[PBE0@PBE] BiAlO3 in R3m, +1.5% biaxial strain in the (0001) plane: calculated direct gap Eg,dir = 4.830 eV
[MACE-MPA-0 (machine-learned potential)] TiIrO₄ in Cmmm, orthorhombic, +2% strain along [001], no Poisson relaxation (remark: without LO-TO splitting): maximum zone-center phonon frequency (no LO-TO splitting) = 653 cm^-1